First-principles data

Crystal	Space group	Theory	Transverse sound velocity vt of the polycrystalline aggregate [km/s]	θD from elastic constants [K]
AgSbS₂	#62	PBEsol	1.674	197.9
Ba2Cu2S3O	Fmmm	PBEsol	2.308	277.3